Calculations on the (100) surface of HfCu2Si2 (I4/mmm) (7.4 Å film) with rev-vdW-DF2 (remark: doubtful: it includes the strain energy of another functional's geometry) yield a surface energy γ of 1.95 J m⁻².
With N12, we obtain for the (10-11) surface of rhombohedral Ga8Ni6Zn (No. 148) (11.1 Å thick) (remark: doubtful: it includes the strain energy of another functional's geometry) a surface energy γ of 1.68 J m⁻².
With TM, we obtain for the (110) surface of ScAuAg (I4mm) (9.9 Å film) (remark: doubtful: it includes the strain energy of another functional's geometry) a surface energy γ of 1.45 J m⁻².
Calculations on the (1 0 0) surface of tetragonal Co2Ge2Pd (No. 127) (13.6 Å thick) with CHGNet 0.3.0 (machine-learned potential) yield a surface energy γ of 1.00 J m⁻².